intermetallic Ru₅Rh₂ in C2/m, (100) surface plane, 8.8 Å thick
functional: PET-OMat-S (machine-learned potential)
surface energy per unit area: 2.6 J/m²

antifluorite sodium sulfide, V_S⁰ defect, supercell size: 48 atoms
functional: GGA-PBE
average outward displacement of the defect's nearest neighbors: 0.038 angstrom
greatest distance moved by any host atom: 0.038 angstrom